Q: What does harmonic transition-state theory on rev-vdW-DF2 give for the surface reaction HCl(ads) → Cl(ads) + H(ads) on Co(0001) (remark: this method missed its lab check on barriers; the path may rise further; only an estimate, as no saddle converged)?
A: The log10 of the rate constant of the forward reaction in s⁻¹ at 200 °C is 10.5, the log10 of the rate constant of the forward reaction in s⁻¹ at 300 °C is 10.6, the log10 of the rate constant of the forward reaction in s⁻¹ at 400 °C is 10.8, the 300 °C reverse rate constant per site at unit coverages, log10(k/s⁻¹) is -3.4 and the log10 of the fraction of gas-phase collisions with the surface that lead to reaction at 300 °C is -1.3.

Task: estimate the PBE0-D3(BJ)//ωB97X-D3(BJ) result for the gas-phase dissociative electron attachment e⁻ + BMe(PH3) → B(PH3)⁻ + CH3 (remark: not checked against measurements; a ground state's spin is unsure).
Answer: 0 K thermochemical threshold energy 3.02 eV

Q: What does r2SCAN give for a self-supporting film (orientation (10-10), thickness 1.12 nm) of molybdenum phosphide (MoP) (P-6m2) (asymmetric slab of 8 atomic layers, ordered Cl adlayer (9.7 atoms/nm²) on the P-terminated top surface) (remark: not checked against measurements; the adsorbed atoms are so close that they probably repel and overlap)?
A: The [E(slab + n Cl) − E(slab) − (n/2) E(Cl2)]/n without ZPE is -1.20 eV.

Q: What does ωB97M-V/C-PCM//B3LYP-D4 give for aqueous-phase scission of the boron–nitrogen bond in B(OH)2-NHSiH3 (a molecular model for SiBN) by HF (with 3 extra explicit water molecules and 1 M etchant, via an associative route) (remark: this method missed its lab check)?
A: The Gibbs energy change ΔG for forming the prereaction complex from the separated reactants at 25 °C is 24.2 kJ/mol, the Gibbs energy of activation for TS1 measured from the separated reactants (B-F formation and H transfer, 25 °C) is 80.4 kJ/mol, the Gibbs free energy of the first intermediate (adduct) relative to the separated reactants at 25 °C is 56.7 kJ/mol, the ΔG(TS2, 2 H transfers) vs. separated reactants at 25 °C is 59.4 kJ/mol, the Gibbs energy ΔG of the 2nd intermediate (addition complex) relative to the infinitely separated reactants at 25 °C is -1.0 kJ/mol and the G(TS3, B-N breaking) − ΣG(isolated reactants) at 25 °C is 10.9 kJ/mol.